Simulation summary

reaction Mo(CH2CHCH2)Cp(CO)2(g) + 3 CH3CH2OH(g) → Mo(s) + 8/3 CH3CHCH2(g) + 3 CH3CHO(g) + 2 CO(g) | CCSD(T) with measured sublimation enthalpies | reaction enthalpy at 298 K 1.83 eV
reaction Ru(cymene)(chd)(g) + 2 CH3CH(CH3)OH(g) → Ru(s) + C6H6(g) + 2 CH3C(CH3)O(g) + 5 C2H4(g), chd: 1,3-cyclohexadiene, cymene: p-cymene | ωB97M(2) with measured sublimation enthalpies (remark: the same calculation in ωB97M-V missed its lab check) | reaction enthalpy at 298 K 4.06 eV
the reaction Rh(acac)3(g) + 24 O3(g) → Rh(s) + 15 CO2(g) + 21/2 H2(g) + 24 O2(g), acac: acetylacetonate | ωB97M(2) with measured sublimation enthalpies (remark: the same calculation in ωB97M-V missed its lab check) | reaction enthalpy at 298 K -93.32 eV